Computed values

crystal; symmetry; case; method; remark; result
trigonal CaInSiH; P3m1, no. 156; -; r²SCAN; -; ΔHf -0.31 eV atom⁻¹
rhombohedral Ti2S3; R-3m, no. 166; -; rVV10; doubtful: it relaxed to a cell whose proportions differ from the given one's by over 8%; ΔHf -1.43 eV atom⁻¹
trigonal RbMgSbI6; P312, no. 149; P = 2 GPa; r²SCAN; -; "lattice constant a 7.589 Å; lattice parameter c 7.292 Å; density 4.534 g/cm³; mean distance to the closest neighbouring atom 2.961 Å; minimum first-shell coordination distance d_min of Rb 3.436 Å; maximum distance from Rb to its first-shell neighbors 3.436 Å"
HfRuIrTl; F-43m; -; PET-OMAD-S (machine-learned potential); -; bulk modulus 203 GPa
cubic AgCu; Pm-3m, no. 221; -; MACE-MPA-0 (machine-learned potential); -; ΔHf 0.12 eV atom⁻¹
La2AuO2; I4/mmm; on the lattice of Y2AuO2; r2SCAN+rVV10; -; average DOS within approximately ±0.2 eV of the Fermi level 0.303 states/eV per atom
trigonal Sn5Si7; P3m1, no. 156; -; PET-OMAD-S (machine-learned potential); -; ΔHf 0.17 eV atom⁻¹
trigonal Ra2ZnF6; P-3m1, no. 164; at the lattice parameters of Ba2ZnF6; DD-PBE0; -; computed electronic band gap 10.47 eV
trigonal Hf2TiSe3Te3; P3m1, no. 156; uniaxial strain ε = +1.5% along [11-20]; r2SCAN+D3(BJ); -; average volume per atom 27.1 Å^3/atom
Y2CuZnAs2O2; P-4m2; +2.4% biaxial strain in the (110) plane; r²SCAN; -; "average DOS within approximately ±0.2 eV of the Fermi level 0.172 states/eV per atom; total energy per atom referenced to zero strain 9.020 meV atom⁻¹; average in-plane normal stress (+ tensile, − compressive) 3.438 GPa"
monoclinic ordered Hf2.5Zr0.5C; C2/m, no. 12; -; r²SCAN; -; average volume per atom 18.4 Å^3/atom
Al4NPAs2; Pm; -; MACE-MPA-0 (machine-learned potential); -; ΔHf -0.58 eV atom⁻¹
rock-salt ZrN; -; ε_biax = +3% in the (111) plane; PBEsol; -; "basal-plane ρλ 7.049 10⁻¹⁶ Ω m²; ρ × λ parallel to the c axis 6.864 10⁻¹⁶ Ω m²; total energy per atom referenced to zero strain 27.21 meV atom⁻¹; average in-plane normal stress (+ tensile, − compressive) 12.59 GPa"
orthorhombic Cs2CdS2; Ibam, no. 72; ε_biax = -0.8% in the (010) plane; PBEsol; without LO-TO splitting; highest Γ-point phonon frequency 271 cm⁻¹
triclinic ordered InAl0.5Ga0.5BN3; P1, no. 1; -; M06-SX; -; computed minimum vertical band gap 3.576 eV
TaPtGa; F-43m; -; r²SCAN; doubtful; harmonic mean of the directional hole effective masses 0.493 m₀
beta-NaS; P6_3/mmc, no. 194; (0001)-plane biaxial strain: +3%, cell clamped out of plane; LDA; -; "total energy per atom referenced to zero strain 8.591 meV atom⁻¹; average in-plane normal stress (+ tensile, − compressive) 2.394 GPa"
tetragonal FrCsAt2; P4/mmm, no. 123; -; r2SCANh; -; average volume per atom 53.5 Å^3/atom
trigonal ordered Rb0.5K1.5NaAs; P3m1, no. 156; uniaxial strain ε = -1% along [11-20]; HSE06; -; computed electronic band gap 0.68 eV
Hf4CoAg; P4/mmm; -; PBEsol; -; "elastic stiffness coefficient c13 104.1 GPa; elastic stiffness coefficient c33 178.3 GPa; elastic stiffness coefficient c44 69.35 GPa; largest local magnetic moment (spin contribution) 0.481 μ_B; polycrystalline Poisson's ratio ν (Hill average) 0.307; longitudinal wave velocity of the polycrystalline aggregate 4.027 km s⁻¹"
LaSn2Sb; P4/mmm; -; HSE06; -; average volume per atom 27.5 Å^3/atom
orthorhombic PtNiGeSi; Pmm2, no. 25; P = 5 GPa; WC; -; "average DOS within approximately ±0.2 eV of the Fermi level 0.241 states/eV per atom; Fermi-surface average of vF 6.184 10⁵ m/s"
tetragonal MgZn2O3; I-4m2, no. 119; ε_biax = -2.25% in the (110) plane; PBEsol; without LO-TO splitting; highest Γ-point phonon frequency 579 cm⁻¹
monoclinic ordered PbGe0.25Sn0.75; P2, no. 3; -; LDA; -; computed electronic band gap 0.00 eV